compound & symmetry & case & theory & remark & result \\
\hline
α-GaN & - & pair made of an indium atom occupying a gallium lattice site and a manganese atom occupying a gallium lattice site, charge 0, spin 2, about Cs symmetry, nucleus: Ga with 4 N at 1.94 to 1.95 Å, 3.15 Å from the atom with the most spin, mean of 2 alike & r2SCAN on HSE06 geometries & - & quadrupole coupling eQVzz/h of ⁶⁹Ga -2.46 MHz; net spin on the atom (in its Voronoi cell) 0.011 electrons \\
gas-phase reaction [Cd(OEt)2]2 → 2 Cd(OEt)2 & - & - & ωB97M-V//PBE0-D3(BJ) & not checked against measurements & Gibbs energy of reaction at 700 K and 1 bar 31 kJ/mol \\
INT3 of Si-N bond cleavage in the Si₃N₄ cluster model SiF3-N(SiH3)2 by HF in aqueous solution & - & 2 further explicit waters, etchant at 1 mol/L, associative path; at this point: adduct & B3LYP-D4/C-PCM & - & Si-N distance (bond to the leaving group) 2.003 Å; Si-O distance (new bond) 1.871 Å; angle between the new bond and the bond to the leaving group 86 degrees \\
monoclinic ZrO2 & P2_1/c, No. 14 & pair made of a scandium atom occupying a zirconium lattice site and a titanium atom occupying a zirconium lattice site, charge 0, spin 1/2, about C1 symmetry, nucleus: Zr with 7 O at 2.04 to 2.26 Å, 2.18 Å from the atom with the most spin & DD-PBE0 on HSE06 geometries & a lower, rearranged state exists; the isotropic part lacks core polarization & axial ⁹¹Zr hyperfine coupling b (A∥ = a + 2b) 0.39 MHz \\
otherwise unpassivated GaAs(110) surface & - & reaction CH3* + H* → CH4(g) (recombinative desorption) at two bonded surface atoms (Ga-CH3 and Bi-H), 1.35 nm² cell & ωB97M-V//r2SCAN+rVV10 & r2SCAN+rVV10 missed its lab check on barriers & activation barrier 1.17 eV; reverse barrier (from the adsorbed products) 2.10 eV \\
beta-Si3N4 & P63/m & C on Si's site next to Ti on Si's site, net spin 0 μB at charge 0 and 1 μB at charge -1, in a metastable form at charge 0 & HSE06 + one-dimensional multiphonon theory & from an extrapolated curve; other routes probably dominate; depends on where the coupling is taken; such values missed their lab check badly, and real capture can be far faster & direct multiphonon capture cross-section at 300 K (electron capture at charge 0) 2.8e-22 cm²; direct multiphonon capture cross-section at 150 K (electron capture at charge 0) 2.4e-22 cm²; direct multiphonon capture cross-section at 450 K (electron capture at charge 0) 6.3e-22 cm²; direct multiphonon capture coefficient at 300 K (electron capture at charge 0) 3.9e-15 cm³/s; activation energy of the capture cross-section near 300 K (electron capture at charge 0) 0.03 eV \\
vapor-phase conversion of AlF3 and SiCl(CH3)3 into AlClF2 and SiF(CH3)3 by exchange of ligands & - & - & ωB97M-V//ωB97X-D3(BJ) & not checked against measurements & reaction enthalpy at 298 K -17.2 kJ/mol; Gibbs energy of reaction at 100 °C and 1 bar -21.5 kJ/mol; Gibbs energy of reaction at 200 °C and 1 bar -22.5 kJ/mol; Gibbs energy of reaction at 300 °C and 1 bar -23.6 kJ/mol; Gibbs energy of reaction at 400 °C and 1 bar -24.7 kJ/mol \\
Ga3≡N• dangling bond near the Al2SiO5/GaN(0001) interface & - & 1.0 Å into the GaN from interface 2, the N face, (000-1), of GaN against Al2SiO5, total charge 0, reaction: N-H → bare N + H on a nearby anion & r2SCAN + harmonic transition-state theory & one path at one site in one model; only H's modes are counted; no tunnelling; not checked against measurements & kinetic isotope effect on the forward rate, hydrogen over deuterium (at 125 °C) 1.4; kinetic isotope effect on the forward rate, hydrogen over deuterium (at 400 °C) 1.4 \\